{"formula": "Au1 Fe1 Sb4", "sg": "P2/m, #10", "case": "(001)-plane biaxial strain: +3%, cell clamped out of plane", "xc": "v2-sregTM", "calculated VBM–CBM gap [eV]": 0.00}
{"formula": "SiSn", "sg": "F-43m", "xc": "evGW0@r2SCAN", "calculated VBM–CBM gap [eV]": 1.07}
{"formula": "Hf3 In2 N4", "sg": "P-3m1, #164", "xc": "AM05", "calculated VBM–CBM gap [eV]": 0.00}
{"formula": "Mn2Co5", "sg": "R-3m", "xc": "PBEsol+DMFT", "calculated VBM–CBM gap [eV]": 0.00}
{"formula": "Cr1 Pt6 Zr1", "sg": "P4/mmm, #123", "case": "in the unit cell of VCrPt6", "xc": "PBEsol", "calculated VBM–CBM gap [eV]": 0.00}
{"formula": "Mg4NiPtS8", "sg": "C2/m", "case": "+1.6% uniaxial strain along [100]", "xc": "PBEsol+DMFT", "calculated VBM–CBM gap [eV]": 0.00}
{"formula": "Bi2SbGaS6", "sg": "R3m", "xc": "r2SCAN+D3(BJ)", "calculated VBM–CBM gap [eV]": 0.85}
{"formula": "S3 Ti1", "sg": "Cmcm, #63", "xc": "HSE06+D3(BJ)", "calculated VBM–CBM gap [eV]": 1.02, "measured": "S3 Ti1 (P21/m): band gap = 1.3 eV"}
{"formula": "Ti5Pt3Ni2Ge5", "sg": "C2", "case": "at 5 GPa", "xc": "GW (G₀W₀@r2SCAN)", "calculated VBM–CBM gap [eV]": 1.07}
{"formula": "Cl5 Sb1", "sg": "P2_1/c, #14", "xc": "HISS", "calculated VBM–CBM gap [eV]": 3.61}
{"formula": "Bi1 Cl6 Na1", "sg": "R-3m, #166", "xc": "BEEF-vdW", "calculated VBM–CBM gap [eV]": 0.37}
{"formula": "Mn2 Pu1", "sg": "Fd-3m, #227", "xc": "HISS", "calculated VBM–CBM gap [eV]": 0.00}